Task: estimate the r2SCAN result for LaMg8Ni4 (I4/mmm).
Answer: resistivity–mean free path product along the worst axis 21.3 ×10⁻¹⁶ Ω m²

Task: estimate the r2SCAN result for monoclinic CuCoOS (P2₁/m, monoclinic).
Answer: resistivity–mean free path product along the worst axis 133 ×10⁻¹⁶ Ω m²

Q: What does r2SCAN give for tetragonal ScFePd₆ (P4/mmm, tetragonal)?
A: The resistivity–mean free path product along the worst axis is 17.0 ×10⁻¹⁶ Ω m² and the spin polarisation of the current is 29 %.

Q: What does r2SCAN give for tetragonal Nb₂MoCu (P4/mmm, tetragonal)?
A: The resistivity–mean free path product along the worst axis is 9.72 ×10⁻¹⁶ Ω m².